Formula, Space group, Case, Functional, Remark, Result
W2Pt3Pd, #25, "(110) surface plane, d_slab = 9.0 Å", mBEEF, -, density of states within about 0.2 eV of the Fermi energy 0.570 states/eV per atom
FePt2Au, R-3m, "(11-20) surface, 5.5 Å film", PBEsol, -, density of states within about 0.2 eV of the Fermi energy 0.768 states/eV per atom; spin polarisation near the Fermi level -38.60 %; maximum spin magnetic moment on a single atom 3.161 μ_B
Ti3MoGa2, Cmmm, "(010) surface, 12.9 Å film", PBEsol, -, density of states within about 0.2 eV of the Fermi energy 0.818 states/eV per atom
Zr4N5, #87, "(100) surface plane, d_slab = 14.4 Å", LDA, -, density of states within about 0.2 eV of the Fermi energy 0.179 states/eV per atom
Ti5Ru6As, Immm, "(001) surface, 19.3 Å film", HSE06, -, density of states within about 0.2 eV of the Fermi energy 0.365 states/eV per atom
Hf3NbCN2, #44, "(010) surface plane, d_slab = 11.3 Å", HSE06, -, density of states within about 0.2 eV of the Fermi energy 0.376 states/eV per atom
Li2OsCl6, #148, -, LDA, -, density of states within about 0.2 eV of the Fermi energy 0.617 states/eV per atom; spin polarisation near the Fermi level -93.98 %; maximum spin magnetic moment on a single atom 1.378 μ_B
PtZn3, #139, "(100) surface plane, d_slab = 5.7 Å", HSE06, doubtful, density of states within about 0.2 eV of the Fermi energy 0.227 states/eV per atom
CmAs, -, "slab cut parallel to the (001) plane, ~12 Å thick, outermost Cm replaced by Er", PBEsol+U, -, density of states within about 0.2 eV of the Fermi energy 0.788 states/eV per atom; spin polarisation near the Fermi level -66.43 %; maximum spin magnetic moment on a single atom 6.693 μ_B
LaY2RhPd2Sn3, #38, "(010) surface plane, d_slab = 19.4 Å", HSE03, -, density of states within about 0.2 eV of the Fermi energy 0.382 states/eV per atom
YPdNiIn, -, "(110) film, about 9 Å thick, with Tl for the outermost In", PBEsol, -, density of states within about 0.2 eV of the Fermi energy 0.590 states/eV per atom
Pd4Ag, R-3m, "(10-11) surface, 7.1 Å film", r2SCAN, -, density of states within about 0.2 eV of the Fermi energy 1.666 states/eV per atom
La2Ir2Pt2P3, I-4m2, "(100) surface, 6.1 Å film", SOGGA, -, density of states within about 0.2 eV of the Fermi energy 0.680 states/eV per atom
Sr2In3Bi2, #12, "(110) surface plane, d_slab = 4.7 Å", PBEsol, doubtful, density of states within about 0.2 eV of the Fermi energy 0.441 states/eV per atom
NiB4, R-3m, "(11-20) surface, 7.2 Å film", PBEsol, -, density of states within about 0.2 eV of the Fermi energy 0.183 states/eV per atom
Ba3RuN3, #176, "(0001) surface plane, d_slab = 5.5 Å", PBEsol, -, density of states within about 0.2 eV of the Fermi energy 1.196 states/eV per atom
Sc2Cu2Sn, #127, "(100) surface plane, d_slab = 10.6 Å", HSE06, doubtful, density of states within about 0.2 eV of the Fermi energy 0.567 states/eV per atom
Fe2NiTe2, #72, "two-dimensional (2D) nanosheet, 2L", HSE06+D3(BJ), -, density of states within about 0.2 eV of the Fermi energy 0.201 states/eV per atom; spin polarisation near the Fermi level -3.01 %; maximum spin magnetic moment on a single atom 3.371 μ_B
Ti6Bi2P, #189, "(10-10) surface plane, d_slab = 6.3 Å", PBEsol, -, density of states within about 0.2 eV of the Fermi energy 1.202 states/eV per atom
Ag6Cu, #148, "(11-20) surface plane, d_slab = 7.5 Å", PBEsol, doubtful, density of states within about 0.2 eV of the Fermi energy 0.274 states/eV per atom
BaCo2N2, #140, -, WC, -, density of states within about 0.2 eV of the Fermi energy 0.205 states/eV per atom
ScTiCu4Al2, I41/amd, "(110) surface, 8.6 Å film", HSE06, -, density of states within about 0.2 eV of the Fermi energy 0.408 states/eV per atom
Mn6Ga5Al, #65, "(010) surface plane, d_slab = 11.4 Å", r2SCAN, -, density of states within about 0.2 eV of the Fermi energy 0.442 states/eV per atom; spin polarisation near the Fermi level -37.28 %; maximum spin magnetic moment on a single atom 3.908 μ_B
Sr2Ag, -, "slab cut parallel to the (101) plane, thickness ≈ 10 Å, In substituted for the outermost Sr", HSE06, doubtful, density of states within about 0.2 eV of the Fermi energy 0.636 states/eV per atom
BaAg2Sb2, #129, "(110) surface plane, d_slab = 4.8 Å", r2SCAN+SOC, -, density of states within about 0.2 eV of the Fermi energy 0.437 states/eV per atom
Au2Cu, #139, "(001) surface plane, d_slab = 17.2 Å", r2SCAN+rVV10, doubtful, density of states within about 0.2 eV of the Fermi energy 0.252 states/eV per atom
Ti3Rh2Pd, #123, "(110) surface plane, d_slab = 8.2 Å", r2SCAN+rVV10, -, density of states within about 0.2 eV of the Fermi energy 1.071 states/eV per atom
Fe4CoPt3, #139, "(100) surface plane, d_slab = 9.4 Å", r2SCAN, -, density of states within about 0.2 eV of the Fermi energy 0.832 states/eV per atom; spin polarisation near the Fermi level -65.90 %; maximum spin magnetic moment on a single atom 3.389 μ_B
Rh2ZnGe, #123, "(110) surface plane, d_slab = 4.2 Å", r2SCAN+D3(BJ)-ATM, -, density of states within about 0.2 eV of the Fermi energy 0.621 states/eV per atom
MoNi2, Cmcm, "(001) surface, 10.4 Å film", MS1, -, density of states within about 0.2 eV of the Fermi energy 0.735 states/eV per atom
RhAl3, #194, -, HISS, -, density of states within about 0.2 eV of the Fermi energy 0.138 states/eV per atom
Cu8Sn, #139, "(001) surface plane, d_slab = 7.4 Å", WC, "doubtful: the k-mesh, or the interpolation on it, may be too coarse", density of states within about 0.2 eV of the Fermi energy 0.228 states/eV per atom